At the PET-OMat-S (machine-learned potential) level, a (001)-oriented Ti2Ag surface (I4/mmm, No. 139) (film thickness 12.1 Å) shows an E_surf of 2.51 J/m^2.

At the PBE level, a (10-10)-oriented cobalt(II) selenide surface (P63/mmc, No. 194) (film thickness 6.2 Å) (remark: doubtful: it includes the strain energy of another functional's geometry) shows an E_surf of 0.49 J/m^2.

According to PBE, a (100)-oriented SrPd2As2 surface (I4/mmm, No. 139) (film thickness 8.9 Å) has an E_surf of 0.71 J/m^2.

At the PBE level, a (11-20)-oriented ordered Ga0.5Sc0.5N surface (R3m, No. 160) (film thickness 5.0 Å) (remark: doubtful: it includes the strain energy of another functional's geometry) shows an E_surf of 1.43 J/m^2.

According to PBEsol, a (110)-oriented chalcopyrite copper indium telluride surface (film thickness 6.7 Å) (remark: doubtful: it includes the strain energy of another functional's geometry) has an E_surf of 0.41 J/m^2.

At the r2SCAN+rVV10 level, the (010) surface of Zr3MoC4 (C2/m) (8.1 Å film) (remark: doubtful: it includes the strain energy of another functional's geometry) shows an E_surf of 3.21 J/m^2.

At the SevenNet-0 (machine-learned potential) level, the (101) surface of La2BiO2 (I4/mmm) (11.6 Å film) shows an E_surf of 0.48 J/m^2.

At the optB88-vdW level, a (100)-oriented In2AlAs3 surface (I-4m2, No. 119) (film thickness 8.4 Å) (remark: doubtful: it includes the strain energy of another functional's geometry) shows an E_surf of 0.69 J/m^2.

At the PBE level, a (010)-oriented ordered NiGe0.5Si0.5 surface (Pmc21, No. 26) (film thickness 17.3 Å) shows an E_surf of 1.94 J/m^2.

According to LDA, the (11-20) surface of PdNiSeTe (P3m1) (5.9 Å film) (remark: doubtful: it includes the strain energy of another functional's geometry) has an E_surf of 0.71 J/m^2.

At the MACE-MPA-0+D3(BJ) (machine-learned potential) level, the (100) surface of BiSi2NbO8 (I-4m2) (10.3 Å film) shows an E_surf of 0.68 J/m^2.

According to MACE-MPA-0 (machine-learned potential), a (110)-oriented Ru2PtNi surface (P4mm, No. 99) (film thickness 7.6 Å) has an E_surf of 2.40 J/m^2.

According to PBE, a (110)-oriented ordered Hf0.5Zr0.5N surface (P4/mmm, No. 123) (film thickness 6.8 Å) has an E_surf of 1.41 J/m^2.

According to LDA, the (100) surface of LiGaO2 (Pna21) (8.1 Å film) (remark: doubtful: it includes the strain energy of another functional's geometry) has an E_surf of 1.74 J/m^2.

At the EAM (force field) level, a (110)-oriented CuAl7 surface (Pmmm, No. 47) (film thickness 9.1 Å) shows an E_surf of 1.00 J/m^2.

At the PET-OMat-S (machine-learned potential) level, a (110)-oriented B2 iron rhodium surface (film thickness 8.5 Å) shows an E_surf of 1.92 J/m^2.

According to MACE-MPA-0 (machine-learned potential), a (110)-oriented zinc oxide surface (F-43m, No. 216) (film thickness 4.8 Å) has an E_surf of 0.98 J/m^2.

According to LDA, a (100)-oriented VReSi4 surface (C2/m, No. 12) (film thickness 7.7 Å) (remark: doubtful: it includes the strain energy of another functional's geometry) has an E_surf of 2.65 J/m^2.

At the PBE level, a (100)-oriented HgTeWO6 surface (P-421m, No. 113) (film thickness 8.0 Å) shows an E_surf of 0.35 J/m^2.

At the MACE-MPA-0 (machine-learned potential) level, a (11-20)-oriented SnGeSeTe surface (R3m, No. 160) (film thickness 4.2 Å) shows an E_surf of 0.16 J/m^2.

At the PBEsol level, the (10-10) surface of wurtzite InP (P63mc) (3.6 Å film) (remark: doubtful: it includes the strain energy of another functional's geometry) shows an E_surf of 0.54 J/m^2. In experiments on InP (F-43m), the surface energy is 0.86 J/m² ((110) face, fracture surface energy).

According to r2SCAN, the (110) surface of rutile ZnF2 (P42/mnm) (6.8 Å film) has an E_surf of 0.54 J/m^2.

At the SevenNet-0 (machine-learned potential) level, a (100)-oriented ordered Mg0.6Zn0.4O surface (C2/m, No. 12) (film thickness 4.4 Å) shows an E_surf of 2.22 J/m^2.

According to PBEsol, a (11-20)-oriented Cd2Hg2S3Se surface (P3m1, No. 156) (film thickness 4.3 Å) (remark: doubtful: it includes the strain energy of another functional's geometry) has an E_surf of 0.30 J/m^2.

At the SevenNet-0 (machine-learned potential) level, a (11-20)-oriented BePdF6 surface (R-3, No. 148) (film thickness 7.2 Å) shows an E_surf of 0.20 J/m^2.

At the PW91 level, a (001)-oriented TiPtSi surface (Pnma, No. 62) (film thickness 7.4 Å) (remark: doubtful: it includes the strain energy of another functional's geometry) shows an E_surf of 2.31 J/m^2.

At the LDA level, a (11-20)-oriented CdHgSSe surface (P3m1, No. 156) (film thickness 6.4 Å) (remark: doubtful: it includes the strain energy of another functional's geometry) shows an E_surf of 0.42 J/m^2.

According to revPBE+D3(BJ), a (001)-oriented CaBi2 surface (Cmcm, No. 63) (film thickness 9.1 Å) (remark: doubtful: it includes the strain energy of another functional's geometry) has an E_surf of 0.92 J/m^2.

At the SevenNet-0 (machine-learned potential) level, the (11-20) surface of Al2AsSb (R3m) (6.3 Å film) shows an E_surf of 0.46 J/m^2.

At the PBEsol level, a (110)-oriented TiTaRu2 surface (P4/mmm, No. 123) (film thickness 4.4 Å) (remark: doubtful: it includes the strain energy of another functional's geometry) shows an E_surf of 2.45 J/m^2.

At the PBEsol+D3(BJ) level, a (110)-oriented vacancy-ordered double perovskite cesium hexachlorostannate surface (film thickness 7.3 Å) (remark: doubtful: it includes the strain energy of another functional's geometry) shows an E_surf of 0.27 J/m^2.

At the vdW-DF-cx level, a (001)-oriented face-centered tetragonal indium surface (film thickness 6.7 Å) (remark: doubtful: it includes the strain energy of another functional's geometry) shows an E_surf of 0.56 J/m^2. As measured, In (I4/mmm) has a mean surface energy of 0.63 J/m² (generally measured just below melting point).